Simulation summary

Task: estimate the r2SCAN+rVV10 result for tetragonal Mg2CdZnS4 (space group No. 121).
Answer: bulk modulus 66 GPa